At the PBEsol on HSE06 geometries level, the tantalum interstitial in diamond cubic Si (charge state +1, S = 1, approximately C_3v symmetry) (remark: the ground state is unsure; sensitive to the k-mesh) shows a sum of Si atomic spin populations of 1.64 electrons and a sum of Ta atomic spin populations of 0.36 electrons. According to r2SCAN + a Boltzmann size-effect model, CaPd₂P₂ [I4/mmm] ((101)-oriented single crystal, current in the (101) plane at 90° to [010], completely diffuse boundary scattering at the surfaces) (remark: not checked against measurements; its bulk resistivity comes from a calculation that missed its lab check) has an electrical resistivity as a 5 nm thin film at 295 K of 23.5 μΩ·cm, an electrical resistivity as a 10 nm thin film at 295 K of 19.0 μΩ·cm and an electrical resistivity as a 20 nm thin film at 295 K of 16.7 μΩ·cm. According to DFT-PBEsol, Zintl phase NaTl (r²SCAN geometry) (remark: the lattice has imaginary phonons at 295 K in one or more functionals) has a ρ₀λ product (constant mean free path approximation) of 22.6 ×10⁻¹⁶ Ω m². According to DFT-r2SCAN, N on O's site next to P on Si's site in α-quartz SiO2 [P3221] (charge 0) has a 2-atom average of the O net atomic charge (Bader) at 3.4 Å from the defect center of -1.62 e, an atoms-in-molecules (AIM) charge of one oxygen atom 3.7 Å from the defect's center of -1.62 e and an atoms-in-molecules (AIM) charge of one oxygen atom 3.8 Å from the defect's center of -1.61 e.